Calculated properties

HSE06 gives Zn2Ag3Sc [#194] a density of electronic states g(E) within roughly 0.4 eV on either side of the Fermi level of 0.413 states/eV per atom.

HISS predicts that RhMnBaP2 [#119] has a computed VBM–CBM gap of 0.00 eV.

r2SCAN gives Ga substituting for Tl (10-fold site) in Sr5Tl3 [Fmmm] (1 in 12) a ΔE_sub of 0.45 eV.

r2SCAN gives ZnPd6Si [#139] a density of electronic states g(E) within roughly 0.2 eV on either side of the Fermi level of 0.425 states/eV per atom.

PBEsol gives a slab cut parallel to the (0001) plane of Co3Nb (around 14 angstroms thick, outermost cobalt swapped out for copper) an average nearest-neighbour interatomic distance of 2.456 Å, a thickness excluding van der Waals radii of 12.58 Å and a distance from a substituted site to the nearest host atom in the film of 2.563 Å.

HISS gives the (001) surface of orthorhombic lanthanum yttrium oxide [#62] (11.7 Å thick) a conduction band minimum below the vacuum level of 1.37 eV.

r2SCAN+rVV10 gives the (010) surface of CoSc2SiGe [#12] (7.9 Å thick) a specific surface energy of 2.29 J m⁻².

vdW-DF3-opt1 gives Zr2O [#149] a density of electronic states g(E) within roughly 0.4 eV on either side of the Fermi level of 0.469 states/eV per atom.

r2SCAN+SOC gives neutral antisite Sc on the Cu sublattice (Sc_Cu) in Cu2NiIrSc4 [#166] (periodic cell with 32 atoms) a density of electronic states g(E) within roughly 0.4 eV on either side of the Fermi level of 0.670 states/eV per atom.

r2SCAN gives neutral antisite Y on the In sublattice (Y_In) (site 2 of 2) in In2YCsBr6 [#146] (periodic cell with 30 atoms) a mean outward displacement of first-shell atoms from the defect site of -0.348 Å and a largest host-atom relaxation distance of 0.730 Å.

r2SCAN predicts that Ru substituting for Co (Ru_Co) (next to 6 Co, 2 Ir and 4 W) in Co2IrW [#40] (1 out of 16) has a density of electronic states g(E) within roughly 0.4 eV on either side of the Fermi level of 0.555 states/eV per atom, a spin polarisation near the Fermi level of -0.61 %, a total magnetization of the cell of 13.05 Bohr magnetons and a maximum atom-resolved spin moment of 1.265 Bohr magnetons.

HSE06 gives B substituting for C (B_C) (site 2 of 3) in Sn2Ge7C3 [#8] (1 out of 9) a density of electronic states g(E) within roughly 0.4 eV on either side of the Fermi level of 0.060 states/eV per atom.

LDA gives an isolated sheet of CuSn3O4 (remark: doubtful) a work function φ of 5.03 eV.

HSE03 predicts that the (001) surface of Ga2V2Nb [#12] (4.8 Å thick) has a total magnetic moment per atom of 0.79 μ_B/atom.

HSE06 predicts that Ti substituting for Ga (Ti_Ga) in cubic gallium(III) arsenide (1 out of 16) has a computed energy gap between occupied and unoccupied states of 0.732 eV, a total magnetization of the cell of 1 Bohr magnetons and a maximum atom-resolved spin moment of 0.862 Bohr magnetons.

r2SCAN+rVV10 gives a neutral Sb vacancy (V_Sb) (site 1 of 5) in Ga6PSb5 [#156] (36-atom simulation cell, with respect to the elemental phases) (remark: doubtful) an E_form of 3.03 eV.